We ran transition-state theory on r²SCAN+rVV10 on isopropanol adsorbed on a-SiO$_{2}$ with an OH site density of 4.1 sites/nm² (supercell area of 1.45 nm²) (remark: not checked against measurements; one patch of a glass that a learned potential made; the slab has a lower form) and found that its Arrhenius activation energy of molecular desorption (250 °C) is 0.99 eV, its log10 of the prefactor of molecular desorption in s⁻¹ (250 °C) is 17.3, its log10 of the rate constant of molecular desorption in s⁻¹ (150 °C) is 5.5, its log10 of the rate constant of molecular desorption in s⁻¹ (250 °C) is 7.8, its log10 of the rate constant of molecular desorption in s⁻¹ (350 °C) is 9.3 and its log10 of the rate constant of molecular desorption in s⁻¹ (450 °C) is 10.4.